According to PBEsol, sulfur incorporated on the oxygen sublattice (SO) in α-BeO (charge-neutral) has a d_S–Be (3 nearest Be) of 1.90 Å, a spring constant along the S–Be axis for each of the 3 nearest Be atoms of 12.2 eV/Å², a separation between sulfur and its 4th closest neighboring beryllium atom of 1.93 Å and a bond-stretching force constant k between S and its 4th closest Be atom of 10.2 eV/Å².